Simulation summary

In5Zr8N11 (P-3m1) / r²SCAN / net magnetic moment μ: 0.00 μB/atom
CF₂ (No. 62) / r2SCAN+rVV10 / net magnetic moment μ: 0.00 μB/atom
Ga₃Zr₈Si₅Te₈ (No. 6) / r²SCAN / net magnetic moment μ: 0.00 μB/atom
Ba₃AgTeO₆Cl (No. 11) / r²SCAN / net magnetic moment μ: 0.00 μB/atom